According to DFT-r2SCAN, Rh17V36C18Sb (P-6m2) has an enthalpy of formation of -0.55 eV atom⁻¹.
According to DFT-r2SCAN, Rh4Zn3Sb (I4/mmm) has a compression modulus of 194 GPa.